Simulation summary

| crystal | case | theory | remark | result |
|---|---|---|---|---|
| cleavage of one H atom from adsorbed SiH<sub>2</sub>Br<sub>2</sub> to form SiHBr<sub>2</sub>* and H* on the Sc/Si termination of ScSi(010) (axes chosen so that c < a < b) | - | harmonic transition-state theory on optB88-vdW//rev-vdW-DF2 | the same calculation in rev-vdW-DF2 missed its lab check on barriers; it probably has a faster way to split; further bonds break past the saddle | log10 γ at 300 °C, γ = reaction probability per gas-surface collision 0.0 |
| reaction Ru(C6H6)(tmm)* → Ru(C6H6)* + tmm* on Ru(0001) precovered with 7.5 NH per nm² | 1.59 nm² cell, tmm: trimethylenemethane | rev-vdW-DF2 | the layer has a lower arrangement that the search missed; the barrier may be too high, as the path starts above the reactants' lowest state | r(Ru···C) of the scissile bond in the transition structure 2.26 angstrom; ν<sub>imag</sub> of the transition state (magnitude, slab frozen) 44 cm⁻¹; transition-state net Bader charge of the adsorbate -0.43 e; ΔZPE‡ (forward) -0.10 eV |
| a-InZnO (In:Zn = 1:1) | O atom (bonded to 4 In; 3.45 Å from the defect) at an O vacancy holding one H (charge -1; as H on metal; the missing O was bonded to 1 In and 3 Zn; nearest metals Zn at 2.2 Å, Zn at 2.2 Å, Zn at 2.2 Å, In at 2.3 Å and Zn at 2.7 Å) | r²SCAN | such values missed their lab check; a learned potential made the glass; it may ionize in a larger cell; metals trap two of the electrons, and in HSE06 such forms are almost never as stable as charge +1 | ¹⁷O NMR quadrupolar coupling parameter C_Q 1.45 MHz; quadrupolar asymmetry parameter η<sub>Q</sub> 0.83 |
| Si-rich a-SiN:H with 13 at.% H (Si<sub>52</sub>N<sub>56</sub>H<sub>16</sub> model) | one N2 molecule, at one cell's lowest site, centred 2.36 Å from the nearest atom of the undisturbed glass, closest contact N to H 2.46 Å, at rest | r2SCAN+rVV10 | the glass is a bond-switching model; for the intact gas, which may also react with the glass | q<sub>Bader</sub>(molecule) -0.04 e; molecular bond distance d<sub>mol</sub> 1.113 angstrom; maximum host-atom displacement 0.19 angstrom; glass deformation energy E<sub>def</sub> 0.04 eV |